Calculated properties

B2 AuMg (Pm-3m) by DFT-r2SCAN → electron-phonon coupling strength λ 0.392, mean free path of electrons at room temperature 16.07 nm
rock-salt LaTe (Fm-3m) by DFT-PBEsol (remark: doubtful) → electron-phonon coupling strength λ 0.412